elementary step Ir(acac)(CO)2(ads) → Ir(CO)2(ads) + acac(ads) on CH3-precovered Ir(111) (6.2 CH3/nm²), 1.61 nm² cell, acac: acetylacetonate; rev-vdW-DF2 (remark: DFT didn't follow the whole path); r(Ir···O) of the scissile bond in the transition structure 2.65 Å; magnitude of the TS imaginary frequency with the slab atoms held fixed 45 1/cm; total net Bader charge of the adsorbed species in the TS geometry -0.53 e; zero-point energy contribution to the forward activation barrier -0.07 eV